[r²SCAN+rVV10] PbRa4Te5 (I4/mmm): average Bader volume of Ra = 34.0 Å³, average Bader volume of Pb = 32.8 Å³, average Bader volume of Te = 55.4 Å³
[r²SCAN+rVV10] SnFrSe2S (P-1): average Bader volume of Fr = 42.5 Å³, average Bader volume of Sn = 18.1 Å³, average Bader volume of Se = 35.6 Å³, average Bader volume of S = 32.1 Å³
[r²SCAN] CaHAsO4 (P2/c): average Bader volume of Ca = 12.8 Å³, average Bader volume of H = 1.1 Å³, average Bader volume of As = 7.2 Å³, average Bader volume of O = 15.4 Å³
[r²SCAN] NiZrSi2 (Cmcm): average Bader volume of Zr = 14.0 Å³, average Bader volume of Ni = 14.7 Å³, average Bader volume of Si = 14.7 Å³